{"formula": "Si2CN4", "sg": "Aea2, No. 41", "case": "+0.5% biaxial strain in the (001) plane", "xc": "DFT (r2SCAN)", "remark": "without LO-TO splitting", "highest zone-center phonon [cm⁻¹]": 2319}
{"formula": "AgPt", "sg": "P4/mmm, No. 123", "case": "1 + 1 superlattice", "xc": "hybrid DFT (HSE06)", "density of states within about 0.4 eV of the Fermi level [states/eV per atom]": 0.385}
{"formula": "MgAg2SbS4", "sg": "I-42m", "xc": "PET-OMat-S (machine-learned potential)", "formation energy [eV per atom]": -0.39}
{"formula": "PtTeS", "sg": "P3m1, No. 156", "xc": "N12", "remark": "doubtful: it includes the strain energy of another functional's geometry", "energy of mixing from PtS2 and PtTe2 in the P-3m1 structure [meV/atom]": 63.46}
{"formula": "ScNbSe4", "sg": "C2/m", "xc": "MACE-MPA-0 (machine-learned potential)", "remark": "without LO-TO splitting", "highest zone-center phonon [cm⁻¹]": 281}
{"formula": "MgRh2Si", "sg": "Fm-3m, No. 225", "xc": "DFT-PBEsol", "electron-phonon coupling constant λ": 0.143, "electrons' mean free path at 300 K [nm]": 37.02}
{"formula": "Al2Se5", "sg": "I4/m, No. 87", "xc": "evGW0@r²SCAN", "calculated smallest direct gap [eV]": 2.948}
{"formula": "In3Al2As5", "sg": "R3m, No. 160", "case": "at 1 GPa", "xc": "SevenNet-l3i5+D3(BJ) (machine-learned potential)", "volume [Å³ per atom]": 25.8}
{"formula": "CsH2N", "sg": "Cm", "xc": "r²SCAN+D3(BJ)", "remark": "without LO-TO splitting", "highest zone-center phonon [cm⁻¹]": 3433}
{"formula": "orthorhombic barium indate", "case": "+2.4% uniaxial strain along [100], other dimensions held", "xc": "DFT (r2SCAN)", "static dielectric constant": 16.0}
{"formula": "InGaAl3Sb5", "sg": "R3m, No. 160", "xc": "r²SCAN+rVV10", "formation energy [eV per atom]": -0.21}
{"formula": "SrAg2Te2", "sg": "I4/mmm, No. 139", "xc": "PET-OMAD-S+D3(BJ) (machine-learned potential)", "bulk modulus [GPa]": 62}